Simulation summary

ZnReF₆ in R-3, rhombohedral was studied in DFT (r2SCAN), where its average volume per atom equals 13.0 Å³/atom.
Within DFT (r2SCAN), La₂CoInSn in P4/mmm, tetragonal is found to have a tin 5p density of states at the Fermi energy per eV per tin atom of 0.79.
Within r2SCAN+U shifted to the HSE06 gap, Ni(SO₄)₂ in R3, rhombohedral is found to have an ordinary index no at 589 nm (E ⊥ c) of 1.82 and a RI at 589 nm (along c) of 1.87.
TiV₂Mo in Immm, orthorhombic was studied in DFT (r2SCAN), where its magnetization M equals 0.00 μB per atom.